DFT results

With DFT (r2SCAN), we obtain for Ca6Pt5 in Immm an elastic shear modulus of 29 GPa and a Young's modulus E of 75 GPa.